DFT results

- Mo2 N4 W1 Zr1 (P$\bar{3}$m1, trigonal), (11$\bar{2}$0) in-plane biaxial strain of -1.5%: DFT (PBEsol) (remark: doubtful: the k-mesh, or the interpolation on it, may be too coarse) DOS near E$_F$ (about ±0.2 eV) 0.394 states/eV per atom